First-principles data

When the nitrogen-on-oxygen substitutional defect in InGaZnO4 (amorphous) (on a threefold O site with Ga (1.83, 1.85 Å) and Zn (1.96 Å) neighbors in the defect-free host, Fermi energy at the conduction band edge, with respect to ½N2 and ½O2) is calculated with HSE06 hybrid DFT (remark: a learned potential made the glass; not checked against measurements, and a related check on crystals missed; one site in one model), the charged-state formation energy (q = +1) is 5.93 eV and the charged-state formation energy (q = -1) is 4.01 eV.
When the reaction H* + H* → H2(g) (recombinative desorption) at the two atoms of one dimer (Si-H and Si-H) on otherwise clean Si(001)-(2×1) with one subsurface Ga atom directly below the reaction site (2.36 nm² slab cell) is calculated with HSE06-D3(BJ)//r2SCAN+rVV10 (remark: not checked against measurements), the E_rxn to fully separated products is 2.05 eV, the ΔE(ads. products), pre-desorption reaction energy is 1.95 eV and the product desorption energy is 0.09 eV.
When (benzene)(1,3-cyclohexadiene)ruthenium adsorbed on a full inhibitor layer of acetic acid (bound by AcOH + OH* → C2H3O2* + H2O; 3.4 per nm²) on amorphous SiO2 film surface with an areal OH density of 4.1/nm² (lateral cell area: 1.45 nm²) is calculated with r2SCAN+rVV10 (remark: not checked against measurements; one patch of a glass that a learned potential made; the slab has a lower form), the molecular ΔE_ads (negative for binding) is -0.74 eV.
When an O atom (bonded to 2 In and 1 Ga; to 3 In and 1 Ga without the defect; 2.23 Å from the defect) at an O vacancy (charge +2; the missing O was bonded to 4 In; nearest metals In at 2.1 Å, In at 2.2 Å, In at 2.6 Å, In at 2.9 Å and In at 3.5 Å) in amorphous In-Ga-Zn oxide (In:Ga:Zn = 2:1:1) is calculated with r2SCAN meta-GGA (remark: not checked against measurements; a learned potential made the glass; without the cell's charged background, about 0.2 eV higher per unit of positive charge; with the core hole its sign may differ), the initial-state O 1s core-level binding energy shift relative to the O average in the defect-free film is -0.21 eV and the initial-state chemical shift of the O 1s XPS binding energy from the same atom's defect-free value is -0.45 eV.
When interstitial H at an asymmetric Σ75 (3 -4 0)/(2 -11 10) GB in fcc Cu, 52.2° (site ranked 18 of 151 by stability with a machine-learned interatomic potential (1 = most stable), 1.04 solute atoms/nm²) is calculated with r2SCAN meta-GGA (remark: not checked against measurements; may depend on the cell's size), the segregation energy E_seg, referenced to the lowest-energy site in bulk Cu (negative means segregation is favorable) is -0.13 eV.
We ran DFT (PBEsol) on BaTiO3 (perovskite, 8 f.u. cell, 5 Zr in place of Ti) (one quasi-random cell, stress-free, space group Pm, pseudocubic axes a ≤ b ≤ c, single domain at 0 K and fixed strain) (remark: the same calculation in r2SCAN+rVV10 missed its lab check; functionals give different space groups; the cell is polar, so this may be a frozen ferroelectric's response) and found that its average static dielectric constant is 85.3, its total (electronic + ionic) dielectric constant along a is 110, its b-axis static k value is 72.4 and its static dielectric tensor component ε_cc is 74.0.
When the reaction Mo(PhEt)2 → C16H19Mo* + H* (by C-H scission; Mo(PhEt)2 = bis(ethylbenzene)molybdenum) at a full inhibitor layer of bis(dimethylamino)dimethylsilane (bound by SiMe2(NMe2)2 → SiC6H17N2* + ½ H2; 2.0 per nm²) on bare Mo(110) (1.54 nm² cell) is calculated with optB88-vdW//r2SCAN+rVV10 (remark: not checked against measurements; the inhibitors move aside, over an unknown barrier), the activation energy E_a referenced to the adsorbed state is 1.60 eV.
We ran a mean-field microkinetic model on RPBE//rev-vdW-DF2 (worse than guessing on published processes) on thermal ALD of RhAl on Al/Rh-terminated RhAl(110) from Rh(C2H4)2Cp, then AlI3, then H2 (doses: 10 Pa for 2 s then 100 Pa for 10 s then 100 Pa for 10 s, with 5 s purges) (remark: this model missed its lab check; the model has no sink for the precursor's carbon, so any that stays limits growth; no growth of RhAl; that may be false, as this functional puts deposition too far uphill) and found that its net growth per cycle of aluminum at a deposition temperature of 400 °C is 0.00 atoms/nm² and its net growth per cycle of rhodium at a deposition temperature of 400 °C is 0.00 atoms/nm².